Calculated properties

Formula, Method, Remark, Static (relaxed-ion) inverse interfacial capacitance [m²/F], ΔEOT in the static (relaxed-ion) limit [Å]
P4/nmm LaOCl(001) on Pm-3m RuAl(100), r2SCAN+rVV10, an idealized interface; this method failed its lab check, -0.9, -0.3
PbZrO₃ (001) (distorted by relaxation)/Cu (100) interface, r2SCAN+rVV10, it rests on a soft mode; an idealized interface; this method failed its lab check, -0.3, -0.1
R-3m YOF(0001) on P4/mmm TiAl(001), r2SCAN+rVV10, an idealized interface; this method failed its lab check, -0.8, -0.3
rhombohedral Al₂O₃ (0001)/Ni (111) interface, r2SCAN+rVV10, an idealized interface; this method failed its lab check, -3.1, -1.1
triclinic HfZrO₄ (001)/Ta (100) interface, r2SCAN+rVV10, an idealized interface; this method failed its lab check, -0.9, -0.3
HfO₂ (010) [Pbca]/ZrN (100) interface, r2SCAN+rVV10, an idealized interface; this method failed its lab check, 0.7, 0.2
CaF₂ (110)/Nb (110) interface, r2SCAN+rVV10, an idealized interface; this method failed its lab check, -1.8, -0.6
SrF₂ (111)/single-layer ZrS₂ interface, r2SCAN+rVV10, an idealized interface; this method failed its lab check, 5.7, 2.0
AlN (11-20)/Ta (100) interface, r2SCAN+rVV10, an idealized interface; this method failed its lab check, -1.0, -0.3
"polar orthorhombic ZrO₂ (210)/Mo₂N (101) interface, which rearranged", r2SCAN+rVV10, an idealized interface; this method failed its lab check, -0.2, -0.1
Zr₃GeO₈ (103)/hexagonal Co (10-11) interface, r2SCAN+rVV10, an idealized interface; this method failed its lab check, 0.5, 0.2
R-3c Ga2O3(0001) on Im-3m W(111), r2SCAN+rVV10, an idealized interface; this method failed its lab check, -0.1, 0.0
TeO₂ (101)/Ag (111) interface, r2SCAN+rVV10, an idealized interface; this method failed its lab check, -1.0, -0.3
Fm-3m SrF2(111) on graphene, r2SCAN+rVV10, an idealized interface; this method failed its lab check, 6.2, 2.1
Fm-3m CaF2(111) on Im-3m Fe(111), r2SCAN+rVV10, an idealized interface; this method failed its lab check, 0.1, 0.0
AlF₃ (10-14)/Ir (110) interface, r2SCAN+rVV10, an idealized interface; this method failed its lab check, -5.8, -2.0
P21/c La2Si2O7(001) on P-6m2 WN(10-10), r2SCAN+rVV10, an idealized interface; this method failed its lab check, 2.8, 1.0
cubic BN (110)/single-layer ZrS₂ interface, r2SCAN+rVV10, an idealized interface; this method failed its lab check, 9.8, 3.4
t-HfO₂ (101)/Ir (111) interface, r2SCAN+rVV10, it rests on a soft mode; an idealized interface; this method failed its lab check, 0.8, 0.3
ferroelectric orthorhombic HfO₂ (210)/Pt (111) interface, r2SCAN+rVV10, an idealized interface; this method failed its lab check, 0.7, 0.2
"hexagonal Si₃N₄ (10-10)/Al (110) interface, which rearranged", r2SCAN+rVV10, an idealized interface; this method failed its lab check, 0.2, 0.1
MgAl₂O₄ (110)/IrO₂ (100) interface, r2SCAN+rVV10, an idealized interface; this method failed its lab check, -0.2, -0.1
BeO (11-20)/Mo (100) interface, r2SCAN+rVV10, an idealized interface; this method failed its lab check, -0.8, -0.3
AlGaN₂ (010)/α-W (100) interface, r2SCAN+rVV10, an idealized interface; this method failed its lab check, -0.5, -0.2
"P42/nmc HfO2(001), distorted by relaxation, on Fm-3m TaC(100)", r2SCAN+rVV10, an idealized interface; this method failed its lab check, 0.2, 0.1
Si₂N₂O (010)/Ti (10-10) interface, r2SCAN+rVV10, an idealized interface; this method failed its lab check, -1.1, -0.4
P4/nmm LaOCl(001) on Im-3m Fe(100), r2SCAN+rVV10, an idealized interface; this method failed its lab check, 0.1, 0.0
cubic BN (110)/RuO₂ (100) interface, r2SCAN+rVV10, an idealized interface; this method failed its lab check, -1.5, -0.5
SiC₂N₄ (100) (distorted by relaxation)/phosphorene interface, r2SCAN+rVV10, an idealized interface; this method failed its lab check, -3.4, -1.2
monoclinic ZrO₂ (11-1)/Nb (100) interface, r2SCAN+rVV10, an idealized interface; this method failed its lab check, -1.0, -0.3
Fm-3m SrF2(110) on Fm-3m Pt(110), r2SCAN+rVV10, an idealized interface; this method failed its lab check, 0.0, 0.0
ScAl₃N₄ (010)/Al (111) interface, r2SCAN+rVV10, an idealized interface; this method failed its lab check, -0.2, -0.1